{"formula": "YTaO4", "sg": "Cmc21", "case": "-1.5% uniaxial strain along [001]", "xc": "r²SCAN", "longest center-to-vertex distance in the Ta coordination polyhedron [Å]": 2.113, "average transverse strain [%]": 0.381}